Relaxed structures from a DFT study of interstitial H near the interface of HfO2/SiO2 on Si(110)

They can include metastable forms and reference structures, such as a clean host or a free molecule. Learned potentials proposed many of the starting structures, and made any amorphous part.

A periodic cell (H5Hf34O130Si122, charge +1), relaxed in HSE06:
291
Lattice="10.8885 0 0 0 11.549 0 -0.6497 0.8591 35.8661" pbc="T T T"
Si 2.395 5.856 0.185
Si 8.018 6.001 0.292
Si 1.175 7.911 0.333
Si 6.71 7.975 0.27
Si 2.546 9.862 0.256
Si 7.897 10.039 0.345
Si 6.764 3.963 0.364
Si 6.498 0.383 0.534
Si 8.106 2.049 0.528
Si 2.585 2.138 0.476
Si 1.235 0.225 0.571
Si 1.107 3.943 0.55
Si 3.925 5.964 2.089
Si 5.302 7.908 2.189
Si 3.888 9.801 2.231
Si 5.35 4.07 2.281
Si 9.337 5.983 2.282
Si 10.719 7.92 2.294
Si 9.327 9.856 2.275
Si 5.177 0.207 2.41
Si 9.439 2.099 2.429
Si 3.931 2.181 2.383
Si 10.766 0.17 2.461
Si 10.692 4.059 2.454
Si 2.589 5.989 4.114
Si 6.638 0.186 4.246
Si 6.659 4.074 4.229
Si 8.003 5.999 4.21
Si 1.19 7.895 4.213
Si 6.615 7.895 4.163
Si 2.567 9.796 4.202
Si 7.989 9.81 4.212
Si 1.248 0.186 4.311
Si 7.98 2.12 4.26
Si 2.538 2.16 4.267
Si 1.207 4.092 4.309
Si 5.276 0.201 6.149
Si 3.932 2.138 6.15
Si 5.281 4.066 6.131
Si 3.912 5.982 6.09
Si 9.36 5.993 6.131
Si 5.276 7.895 6.095
Si 10.739 7.898 6.149
Si 3.933 9.816 6.129
Si 9.357 9.812 6.142
Si 10.716 0.195 6.159
Si 9.364 2.131 6.176
Si 10.716 4.07 6.214
Si 1.219 0.196 8.027
Si 6.642 4.06 8.047
Si 7.988 5.992 8.029
Si 6.607 7.894 8.024
Si 6.63 0.206 8.064
Si 2.567 2.134 8.061
Si 7.995 2.133 8.1
Si 1.205 4.051 8.129
Si 2.571 5.965 8.055
Si 1.226 7.906 8.059
Si 2.578 9.827 8.065
Si 7.973 9.813 8.061
Si 9.409 6 9.89
Si 5.226 7.884 9.932
Si 10.687 11.739 9.868
Si 9.399 2.133 10.008
Si 3.912 2.155 9.988
Si 5.315 4.042 9.983
Si 3.904 5.928 10.015
Si -0.142 7.918 9.965
Si 3.903 9.831 10.029
Si 9.353 9.814 9.974
Si 5.264 11.756 9.974
Si -0.168 4.078 10.055
Si 1.207 11.763 11.685
Si 2.414 2.218 11.816
Si 6.838 4.027 11.796
Si 8.072 5.997 11.768
Si 6.657 7.853 11.768
Si 1.249 7.87 11.864
Si 7.961 9.814 11.889
Si 6.64 11.786 11.868
Si 8.091 2.064 11.966
Si 2.545 5.938 11.976
Si 2.535 9.841 11.986
Si 1.017 4.077 12.106
Si 5.372 4.112 13.533
Si 5.141 0.448 13.629
Si 0.07 0.569 13.64
Si 3.839 2.362 13.6
Si 5.35 7.993 13.675
Si 4.051 6 13.797
Si 9.245 5.971 13.774
Si -0.032 7.669 13.783
Si 9.309 9.374 13.795
Si 4.101 9.928 13.764
H 10.197 10.714 13.937
Si 9.154 1.974 14.119
Si 10.438 4.011 14.139
O 1.313 0.595 14.701
H 5.862 0.719 14.873
H 8.286 6.209 14.887
O 6.308 8.298 14.969
O 3.292 2.806 15.118
O 5.633 3.975 15.196
O 0.82 7.698 15.204
O 3.503 5.485 15.289
O 8.694 9.205 15.279
O 8.262 1.436 15.399
O 3.853 9.701 15.382
O 0.239 4.247 15.631
Si 4.11 4.047 15.853
Si 7.207 9.189 15.963
O 0.544 10.149 16.059
O 6.86 10.77 16.066
Si 1.289 11.574 16.216
Si 0.921 8.64 16.51
Si 7.621 0.549 16.64
Si 3.435 9.909 16.911
O 2.713 11.364 16.919
O 0.45 1.019 17.104
Si -0.13 4.508 17.179
O 2.387 8.692 17.182
O 9.4 5.382 17.346
O 4.046 3.921 17.432
O 7.121 8.486 17.379
O 6.545 1.39 17.526
O -0.12 8.223 17.641
O 8.785 11.594 17.634
O 10.44 3.15 17.978
O 1.057 5.277 17.956
O 4.506 9.916 18.111
Si 0.466 1.915 18.428
O 7.057 5.899 18.64
Si 8.645 5.764 18.705
O 1.927 2.296 19.009
Si 6.514 1.8 19.112
O 8.998 7.341 19.136
Hf 6.85 7.933 19.232
Si 10.474 8.058 19.204
O 7.304 3.167 19.326
Hf 3.654 3.72 19.361
Hf 9.109 11.146 19.523
Si 1.255 5.58 19.562
O -0.145 1.053 19.685
O 5.009 2.058 19.744
O 4.774 7.915 19.685
Si 4.229 9.489 19.678
O 2.836 5.58 19.803
O 0.622 7.045 19.891
O 7.723 9.625 19.898
O 7.262 0.615 19.976
O 10.371 9.468 19.986
O 8.989 4.991 20.08
O 2.742 9.816 20.15
O 0.563 4.429 20.445
O 5.018 4.788 20.506
Hf 6.996 4.548 20.722
O 5.252 10.131 20.742
O 6.706 6.719 21.019
Hf 1.615 1.452 21.09
O 2.999 2.948 21.129
Hf 4.492 6.648 21.445
Hf 6.919 10.766 21.635
O 9.027 11.291 21.553
O 3.179 12.033 21.82
Hf 10.099 4.669 21.923
Hf 4.591 2.11 21.997
O 3.094 7.972 22.035
O 0.724 11.2 21.997
O 6.394 3.064 22.06
O 9.55 7.447 22.096
Hf 9.997 9.435 22.25
Hf 2.49 9.998 22.167
O 8.081 5.031 22.514
O 7.801 9.203 22.608
O 5.659 12.015 22.638
O 9.451 2.89 22.702
O 1.017 2.165 22.827
O 3.402 5.579 22.801
Hf 7.746 7.117 22.827
O 0.525 5.553 22.985
O 0.951 8.781 22.958
O 5.616 7.397 23.108
Hf 10.139 0.889 23.254
Hf 1.784 6.976 23.469
O 3.761 2.9 23.724
Hf 7.578 2.911 23.76
O 3.789 10.016 23.777
O 8.233 0.988 23.888
O 9.797 10.5 23.904
O 5.986 4.685 24.458
Hf 4.021 4.849 24.548
Hf 4.891 8.49 24.638
O 6.289 10.126 24.631
Hf 4.969 11.679 24.592
Hf 1.915 2.304 24.75
O 6.054 1.872 24.813
O 8.345 6.706 24.759
O 3.348 7.106 24.838
O 0.201 1.163 25.018
O 3.134 0.784 25.264
O 2.099 4.284 25.278
O 0.701 6.8 25.367
Hf 8.281 10.528 25.429
O 7.954 3.517 25.657
Hf 7.154 5.44 26.029
O 5.872 7.083 26.008
O 9.685 9.185 25.997
Hf 9.808 7.315 26.13
O 8.908 12.017 26.478
O 4.515 9.227 26.603
O 5.252 11.803 26.645
O 3.903 5.414 26.666
Hf 6.448 2.341 26.758
Hf 1.762 5.679 26.822
O 1.608 2.056 26.894
O 7.363 9.858 27.094
Hf -0.088 12.076 27.061
O 4.416 2.563 27.219
O 8.591 6.131 27.338
Hf 3.254 0.805 27.424
O 6.24 4.27 27.422
O 1.742 10.839 27.384
Hf 4.466 7.337 27.474
O 0.153 4.679 27.586
O 2.454 7.545 27.616
Hf 5.715 10.21 27.932
O -0.114 7.416 27.989
Hf 1.127 9.043 28.283
Hf 4.408 4.187 28.44
O 6.84 1.613 28.52
O -0.415 1.764 28.492
O 2.468 4.558 28.485
O -0.485 10.46 28.493
Hf 1.045 3.053 28.713
O 5.34 8.507 28.949
Hf 9.776 5.676 28.997
O 4.913 6.065 29.042
O 4.29 11.438 29.023
O 2.64 1.837 29.274
O 8.262 4.626 29.746
O 8.065 11.293 29.696
Si 9.534 10.651 29.859
Si 7.322 1.154 29.979
O 0.199 4.343 30.149
O 1.755 8.963 30.086
O 4.689 3.296 30.335
O 9.258 9.185 30.373
Hf 4.11 1.141 30.599
O 8.338 2.197 30.644
Hf 5.366 7.229 30.649
O 9.735 6.748 30.658
O 6.034 0.906 30.912
O -0.443 11.497 30.884
O 7.228 7.58 31.037
Si 8.177 3.746 31.087
Si 8.791 7.914 31.221
O 3.997 8.397 31.399
Si 2.405 8.492 31.507
O 0.436 2.322 31.665
Si 0.056 3.903 31.72
Si 5.2 4.051 31.728
O 4.846 5.598 31.718
O 6.795 3.903 31.898
O 1.798 7.051 31.925
Si -0.208 0.904 32.145
O 9.395 4.085 32.124
O 3.301 11.785 32.141
O 1.104 4.669 32.678
O 2 9.52 32.672
O 4.432 3.117 32.835
O 8.988 8.325 32.774
O 9.293 1.108 32.946
Si 2.289 11.032 33.148
O 0.871 11.794 33.133
Si 1.293 6.204 33.19
O -0.169 6.631 33.698
Si 9.581 7.68 34.102
Si 8.963 1.151 34.515
Si 4.357 3.07 34.459
O 2.278 6.415 34.486
O 2.753 10.934 34.714
O 8.147 2.491 34.939
O 2.816 3.078 34.944
O 8.425 6.885 34.904
H 5.155 8.806 34.949
O 8.173 11.335 34.911
O 5.035 1.704 35.021
O 5.116 4.416 34.972
O 10.249 8.834 35.022
O -0.517 1.25 35.259
H -0.494 4.626 35.286

A periodic cell (H5Hf34O130Si122, net moment 1 μB), relaxed in HSE06:
291
Lattice="10.8885 0 0 0 11.549 0 -0.6497 0.8591 35.8661" pbc="T T T"
Si 2.416 5.871 0.172
Si 2.56 9.876 0.248
Si 8.035 6.015 0.293
Si 1.191 7.924 0.319
Si 6.732 7.993 0.255
Si 7.923 10.056 0.327
Si 6.78 3.978 0.354
Si 6.521 0.399 0.522
Si 8.128 2.067 0.516
Si 2.604 2.156 0.471
Si 1.127 3.961 0.542
Si 1.252 0.243 0.555
Si 3.946 5.986 2.074
Si 5.324 7.93 2.172
Si 3.909 9.822 2.219
Si 9.354 9.877 2.247
Si 5.372 4.091 2.271
Si 9.358 6.004 2.277
Si 10.744 7.94 2.283
Si 5.201 0.229 2.395
Si 10.789 0.193 2.444
Si 9.462 2.122 2.415
Si 3.954 2.203 2.372
Si 10.715 4.081 2.446
Si 2.616 6.014 4.104
Si 6.64 7.921 4.143
Si 6.665 0.212 4.228
Si 8.007 2.147 4.249
Si 6.686 4.101 4.217
Si 8.03 6.026 4.205
Si 1.217 7.92 4.203
Si 2.595 9.823 4.196
Si 8.016 9.835 4.177
Si 1.276 0.215 4.293
Si 2.566 2.189 4.257
Si 1.232 4.118 4.299
Si 5.306 0.234 6.131
Si 10.747 0.228 6.141
Si 3.965 2.172 6.137
Si 5.317 4.098 6.124
Si 3.943 6.011 6.081
Si 9.39 6.025 6.125
Si 5.308 7.923 6.077
Si 10.77 7.929 6.141
Si 3.965 9.846 6.123
Si 9.389 9.844 6.094
Si 9.392 2.163 6.165
Si 10.746 4.102 6.208
Si 1.26 0.233 8.004
Si 6.662 0.243 8.043
Si 2.602 2.173 8.046
Si 6.677 4.098 8.047
Si 2.604 6.001 8.049
Si 8.03 6.027 8.03
Si 6.645 7.928 7.999
Si 8.007 9.851 7.997
Si 8.034 2.169 8.098
Si 1.239 4.088 8.12
Si 1.259 7.941 8.055
Si 2.613 9.86 8.062
Si 5.282 0.249 9.946
Si 9.466 6.039 9.887
Si 5.265 7.924 9.907
Si 9.39 9.862 9.887
Si -0.136 11.768 9.852
Si 3.937 2.196 9.979
Si 9.457 2.163 9.998
Si 5.34 4.085 9.982
Si 3.929 5.981 10.018
Si -0.098 7.969 9.969
Si 3.933 9.862 10.036
Si -0.113 4.115 10.061
Si 6.731 7.9 11.709
Si 1.234 11.802 11.707
Si 2.446 2.241 11.815
Si 6.89 4.059 11.775
Si 8.123 6.029 11.76
Si 8.022 9.866 11.788
Si 6.694 11.823 11.8
Si 8.143 2.095 11.949
Si 1.227 7.938 11.929
Si 2.571 6.02 11.994
Si 2.583 9.877 12.017
Si 1.082 4.123 12.121
Si 5.423 4.144 13.514
Si 5.237 0.48 13.6
Si 3.902 2.38 13.576
Si 9.526 9.839 13.553
Si -0.083 11.78 13.588
Si 5.51 8.027 13.664
Si 9.263 6.014 13.79
Si 4.132 6.056 13.787
Si -0.172 7.858 13.817
Si 4.232 9.952 13.777
Si 9.259 1.928 14.076
Si 10.467 4.027 14.123
O 1.194 11.742 14.659
H 5.99 0.733 14.834
O 6.652 8.301 14.82
H 8.242 6.134 14.862
O 3.33 2.827 15.091
O 5.671 3.999 15.185
O 0.768 7.847 15.191
O 3.554 5.522 15.27
O 8.328 1.474 15.391
O 4.139 9.782 15.433
O 0.233 4.231 15.652
Si 4.141 4.074 15.818
O 7.065 10.701 16.014
Si 7.225 9.082 16.105
O 8.82 8.767 16.247
Si 1.204 11.488 16.234
H 9.378 9.547 16.335
O 0.377 10.112 16.5
Si 7.699 0.544 16.587
Si 0.964 8.592 16.596
O 2.673 11.333 16.849
Si 3.503 9.947 16.883
O 0.495 1.138 16.977
O 2.504 8.678 17.049
Si -0.182 4.459 17.186
O 9.348 5.337 17.328
O 4.057 3.945 17.405
O 6.516 8.447 17.394
O 6.578 1.333 17.486
O 8.85 11.62 17.63
O 0.161 7.929 17.794
O 10.365 3.113 18.007
O 0.991 5.189 18.029
O 4.439 10.035 18.188
Si 0.454 1.899 18.378
O 7.01 5.872 18.642
Si 8.6 5.754 18.674
O 1.91 2.299 18.977
O 8.942 7.35 19.041
Si 6.512 1.765 19.064
Hf 6.762 7.905 19.227
O 7.283 3.143 19.303
Hf 3.633 3.688 19.307
Si 10.469 7.934 19.271
Hf 9.114 11.089 19.496
O -0.107 0.973 19.62
Si 1.174 5.443 19.637
O 4.998 2.025 19.696
O 4.683 7.904 19.697
Si 4.165 9.489 19.695
O 7.69 9.602 19.83
O 7.257 0.59 19.947
O 2.759 5.512 19.853
O 10.353 9.378 19.995
O 8.958 5.013 20.07
O 0.454 6.845 20.083
O 2.675 9.788 20.18
O 0.517 4.244 20.498
O 4.979 4.763 20.472
Hf 6.955 4.53 20.687
O 5.208 10.091 20.768
O 6.626 6.689 21.02
Hf 1.579 1.46 21.062
O 2.986 2.921 21.1
Hf 4.426 6.616 21.423
O 9.01 11.258 21.523
Hf 6.888 10.754 21.589
O 3.134 12.019 21.803
Hf 10.047 4.665 21.922
Hf 4.563 2.081 21.961
O 6.359 3.042 22.036
O 0.68 11.191 22.005
O 9.486 7.418 22.111
O 3.042 7.95 22.055
Hf 9.944 9.404 22.247
Hf 2.43 9.988 22.177
O 8.019 5.008 22.501
O 7.743 9.183 22.569
O 5.634 11.991 22.62
O 9.419 2.884 22.707
O 0.988 2.143 22.82
O 3.356 5.552 22.798
Hf 7.676 7.091 22.821
O 0.486 5.532 22.983
O 0.895 8.761 22.967
O 5.557 7.372 23.109
Hf 10.108 0.869 23.239
Hf 1.743 6.956 23.463
O 3.736 2.874 23.703
Hf 7.54 2.9 23.739
O 3.745 10.007 23.778
O 8.197 0.974 23.864
O 9.741 10.483 23.893
O 5.957 4.666 24.449
Hf 3.991 4.82 24.529
Hf 4.839 8.474 24.623
O 6.249 10.104 24.633
Hf 4.938 11.663 24.571
Hf 1.884 2.283 24.725
O 6.026 1.854 24.804
O 8.304 6.688 24.751
O 3.3 7.083 24.844
O 0.174 1.136 25.004
O 3.104 0.77 25.251
O 2.071 4.26 25.262
O 0.659 6.782 25.366
Hf 8.239 10.522 25.42
O 7.924 3.502 25.642
Hf 7.122 5.423 26.02
O 5.84 7.068 25.999
O 9.638 9.173 25.984
Hf 9.768 7.303 26.12
O 8.875 12.014 26.464
O 4.47 9.207 26.594
O 5.213 11.785 26.628
Hf 6.428 2.322 26.744
O 3.882 5.389 26.652
Hf 1.74 5.659 26.799
O 1.578 2.043 26.881
Hf -0.119 12.068 27.047
O 7.333 9.861 27.098
O 4.396 2.546 27.21
O 8.56 6.116 27.33
Hf 3.225 0.795 27.407
O 6.22 4.247 27.419
O 1.716 10.825 27.368
Hf 4.434 7.317 27.46
O 0.129 4.674 27.574
O 2.418 7.521 27.608
Hf 5.671 10.196 27.913
O -0.16 7.424 27.985
Hf 1.103 9.032 28.27
Hf 4.384 4.173 28.427
O 6.824 1.576 28.501
O -0.444 1.76 28.476
O 2.444 4.544 28.469
O -0.507 10.456 28.479
Hf 1.02 3.042 28.702
O 5.312 8.491 28.931
Hf 9.756 5.677 28.986
O 4.892 6.051 29.029
O 4.263 11.429 29.01
O 2.618 1.832 29.26
O 8.245 4.622 29.733
O 8.059 11.279 29.711
Si 9.532 10.648 29.856
Si 7.309 1.139 29.965
O 0.184 4.348 30.131
O 1.749 8.961 30.068
O 4.675 3.29 30.324
O 9.282 9.18 30.379
Hf 4.096 1.137 30.582
O 8.322 2.192 30.621
Hf 5.357 7.225 30.631
O 9.714 6.738 30.655
O 6.018 0.899 30.896
O -0.436 11.504 30.863
O 7.218 7.598 31.012
Si 8.167 3.738 31.072
Si 8.782 7.914 31.217
O 3.993 8.396 31.381
Si 2.401 8.491 31.489
O 0.443 2.328 31.634
Si 0.051 3.906 31.702
Si 5.193 4.048 31.717
O 4.844 5.596 31.702
O 6.787 3.897 31.883
O 1.798 7.047 31.901
Si -0.201 0.911 32.126
O 9.388 4.074 32.107
O 3.3 11.777 32.121
O 1.099 4.671 32.659
O 1.996 9.519 32.654
O 4.429 3.12 32.826
O 8.969 8.322 32.77
O 9.303 1.128 32.925
Si 2.29 11.029 33.135
O 0.876 11.798 33.11
Si 1.294 6.207 33.174
O -0.169 6.639 33.666
Si 9.589 7.686 34.094
Si 8.982 1.17 34.499
Si 4.372 3.082 34.453
O 2.282 6.424 34.462
O 2.76 10.938 34.694
O 8.169 2.512 34.922
O 2.832 3.093 34.935
O 8.446 6.887 34.904
H 5.186 8.82 34.927
O 8.191 11.354 34.885
O 5.055 1.716 35.006
O 5.138 4.429 34.953
O -0.618 8.843 34.998
O -0.491 1.267 35.23
H -0.468 4.644 35.272

A periodic cell (H5Hf34O130Si122, charge -1), relaxed in HSE06:
291
Lattice="10.8885 0 0 0 11.549 0 -0.6497 0.8591 35.8661" pbc="T T T"
Si 2.402 5.865 0.172
Si 2.551 9.871 0.243
Si 8.028 6.007 0.311
Si 1.175 7.92 0.32
Si 6.724 7.985 0.274
Si 7.909 10.053 0.348
Si 6.771 3.972 0.375
Si 6.505 0.398 0.528
Si 8.118 2.059 0.525
Si 2.595 2.15 0.483
Si 1.243 0.237 0.562
Si 1.115 3.954 0.552
Si 3.931 5.975 2.084
Si 5.312 7.919 2.19
Si 3.893 9.811 2.223
Si 5.359 4.08 2.29
Si 9.347 5.994 2.296
Si 10.73 7.931 2.289
Si 9.337 9.868 2.276
Si 5.188 0.218 2.405
Si 9.45 2.11 2.426
Si 3.939 2.191 2.391
Si 10.779 0.182 2.457
Si 10.704 4.07 2.458
Si 2.601 6.001 4.116
Si 6.649 0.198 4.243
Si 6.67 4.085 4.237
Si 8.016 6.01 4.225
Si 1.199 7.906 4.21
Si 6.625 7.907 4.166
Si 2.58 9.808 4.202
Si 8.003 9.822 4.217
Si 1.258 0.198 4.312
Si 7.995 2.132 4.262
Si 2.55 2.171 4.278
Si 1.217 4.103 4.316
Si 5.291 0.215 6.148
Si 5.296 4.077 6.142
Si 3.925 5.994 6.095
Si 9.37 6.003 6.149
Si 5.291 7.907 6.1
Si 10.752 7.909 6.148
Si 3.947 9.829 6.13
Si 9.37 9.825 6.148
Si 10.733 0.207 6.166
Si 9.378 2.144 6.181
Si 3.945 2.151 6.162
Si 10.734 4.083 6.227
Si 1.239 0.21 8.035
Si 6.621 7.906 8.03
Si 6.645 0.221 8.063
Si 2.588 2.147 8.081
Si 8.014 2.148 8.108
Si 1.224 4.066 8.145
Si 6.648 4.067 8.067
Si 2.593 5.979 8.066
Si 7.999 6 8.051
Si 1.244 7.919 8.054
Si 2.598 9.84 8.069
Si 7.987 9.826 8.067
Si 9.428 6.013 9.91
Si 5.258 7.903 9.948
Si -0.179 11.748 9.872
Si 9.421 2.144 10.014
Si 3.907 2.153 10.029
Si 5.324 4.045 10.012
Si 3.929 5.947 10.03
Si -0.127 7.936 9.951
Si 3.923 9.846 10.037
Si 9.364 9.834 9.978
Si 5.285 11.77 9.976
Si -0.144 4.091 10.076
Si 6.874 4.039 11.809
Si 8.11 6.013 11.807
Si 1.257 7.888 11.845
Si 6.718 7.89 11.768
Si 1.125 11.755 11.763
Si 6.7 11.786 11.839
Si 2.379 2.188 11.855
Si 8.054 9.831 11.946
Si 8.132 2.076 11.981
Si 2.559 5.961 11.982
Si 2.525 9.867 11.971
Si 1.041 4.09 12.137
Si 5.386 4.131 13.53
Si 5.178 0.464 13.576
Si 3.857 2.37 13.593
Si 5.396 8.037 13.661
Si 4.124 9.959 13.728
Si -0.132 11.724 13.715
Si 4.084 6.034 13.797
Si 9.312 6.014 13.81
Si -0.038 7.794 13.762
Si 9.51 9.689 13.858
Si 9.227 1.919 14.127
Si 10.458 4.003 14.172
O 1.238 11.853 14.669
H 5.9 0.671 14.831
H 8.321 6.241 14.897
O 6.397 8.391 14.901
O 3.308 2.807 15.112
O 0.953 7.795 15.096
O 5.638 3.987 15.194
O 3.517 5.497 15.275
O 8.775 9.322 15.287
O 8.232 1.533 15.395
O 3.969 9.797 15.365
O 0.256 4.217 15.672
Si 4.114 4.057 15.848
Si 7.286 9.262 15.932
O 6.909 10.832 16.098
Si 1.263 11.498 16.238
O 0.494 10.083 16.342
Si 1.023 8.56 16.518
Si 7.634 0.641 16.652
Si 3.506 9.941 16.888
O 2.711 11.352 16.919
O 0.498 1.097 17.005
O 2.528 8.663 17.104
Si -0.112 4.467 17.226
O 7.106 8.507 17.324
O 4.032 3.948 17.428
O 9.432 5.362 17.375
O 6.497 1.433 17.516
O 0.12 7.855 17.605
O 8.806 11.787 17.666
O 10.402 3.118 18.024
O 1.109 5.17 18.018
O 4.55 9.973 18.119
H 9.609 9.457 18.255
Si 0.449 1.872 18.399
O 7.056 5.868 18.616
Si 8.654 5.779 18.707
O 1.899 2.299 19.001
Si 6.498 1.772 19.116
O 8.949 7.363 19.087
Si 10.398 8.2 19.086
Hf 6.831 7.912 19.158
Hf 3.563 3.76 19.342
O 7.313 3.123 19.362
Hf 9.165 10.959 19.43
O -0.089 0.935 19.632
Si 1.191 5.646 19.602
O 4.745 7.915 19.632
O 4.978 2.075 19.729
Si 4.23 9.5 19.663
O 2.791 5.647 19.87
O 0.466 7.052 19.881
O 7.687 9.562 19.927
O 7.202 0.551 19.956
O 8.954 5.019 20.1
O 2.733 9.816 20.114
O 10.502 9.384 20.242
O 0.534 4.479 20.506
O 4.981 4.781 20.454
Hf 6.966 4.542 20.69
O 5.226 10.095 20.776
O 6.648 6.715 20.997
Hf 1.596 1.435 21.052
O 2.968 2.954 21.115
Hf 4.434 6.634 21.364
O 9.04 11.214 21.503
Hf 6.934 10.76 21.592
O 3.173 12.019 21.759
Hf 4.58 2.083 21.91
Hf 10.061 4.795 21.948
O 6.355 3.062 22.045
O 3.045 7.958 22.011
O 0.739 11.222 22.025
Hf 2.446 9.992 22.124
O 9.519 7.306 22.175
Hf 9.96 9.346 22.272
O 7.986 5.008 22.52
O 7.806 9.163 22.637
O 5.641 12.008 22.606
O 9.45 2.956 22.716
O 1 2.154 22.797
O 3.405 5.576 22.79
Hf 7.662 7.082 22.826
O 0.553 5.536 23.047
O 0.929 8.775 23.006
O 5.557 7.394 23.093
Hf 10.115 0.879 23.184
Hf 1.783 6.984 23.466
O 3.747 2.873 23.692
Hf 7.571 2.93 23.714
O 3.748 10.015 23.746
O 8.193 0.987 23.788
O 9.793 10.529 23.901
O 5.966 4.672 24.461
Hf 4.003 4.797 24.497
Hf 4.931 11.69 24.531
Hf 4.845 8.496 24.596
O 6.244 10.131 24.606
Hf 1.876 2.295 24.688
O 6.046 1.856 24.806
O 8.31 6.654 24.765
O 3.314 7.108 24.86
O 0.157 1.181 24.983
O 3.09 0.778 25.229
O 2.084 4.263 25.257
O 0.671 6.799 25.393
Hf 8.243 10.531 25.353
O 7.931 3.501 25.645
O 9.606 9.155 25.945
Hf 7.122 5.421 26.023
O 5.858 7.082 25.994
Hf 9.764 7.295 26.118
O 8.865 12.02 26.422
O 3.899 5.387 26.643
O 4.469 9.214 26.576
O 5.186 11.784 26.604
Hf 6.446 2.314 26.73
Hf 1.759 5.661 26.776
O 1.578 2.051 26.864
Hf -0.132 12.081 27.005
O 7.333 9.889 27.06
O 4.403 2.539 27.218
O 8.557 6.118 27.348
O 1.7 10.828 27.345
Hf 3.217 0.794 27.373
O 6.236 4.23 27.431
Hf 4.438 7.327 27.43
O 0.132 4.7 27.57
O 2.416 7.523 27.611
Hf 5.677 10.212 27.876
O -0.187 7.455 28.006
Hf 1.101 9.035 28.258
O -0.457 1.772 28.44
Hf 4.391 4.178 28.406
O 6.823 1.513 28.48
O 2.448 4.542 28.458
O -0.515 10.465 28.468
Hf 1.02 3.044 28.666
O 5.314 8.504 28.91
Hf 9.761 5.686 28.979
O 4.902 6.06 29.009
O 4.247 11.426 28.994
O 2.596 1.827 29.256
O 8.248 4.625 29.735
O 8.059 11.255 29.747
Si 9.546 10.651 29.854
Si 7.3 1.118 29.958
O 0.182 4.325 30.13
O 1.745 8.971 30.066
O 4.663 3.288 30.321
O 9.343 9.186 30.415
Hf 4.078 1.131 30.552
O 8.309 2.184 30.607
Hf 5.367 7.239 30.594
O 9.718 6.728 30.673
O 6.003 0.898 30.887
O -0.425 11.526 30.854
O 7.228 7.628 30.979
Si 8.162 3.73 31.06
Si 8.793 7.916 31.213
O 3.993 8.387 31.37
Si 2.402 8.493 31.476
O 0.445 2.325 31.686
Si 0.044 3.9 31.7
Si 5.191 4.053 31.702
O 4.863 5.605 31.681
O 6.783 3.883 31.879
O 1.79 7.055 31.907
Si -0.206 0.904 32.135
O 9.38 4.059 32.105
O 3.283 11.795 32.12
O 1.085 4.678 32.661
O 2.012 9.515 32.656
O 4.423 3.151 32.836
O 8.941 8.302 32.782
O 9.291 1.104 32.935
Si 2.285 11.029 33.129
O 0.856 11.772 33.127
Si 1.286 6.21 33.172
O -0.172 6.642 33.687
Si 9.573 7.679 34.101
Si 8.973 1.162 34.506
Si 4.364 3.093 34.455
O 2.273 6.418 34.468
O 2.754 10.937 34.696
O 8.154 2.501 34.931
O 8.442 6.876 34.928
H 5.177 8.811 34.947
O 8.188 11.346 34.915
O 5.046 1.724 35.012
O 2.826 3.094 34.951
O 5.124 4.436 34.979
O 10.249 8.841 35.007
O -0.504 1.274 35.244
H -0.482 4.631 35.285
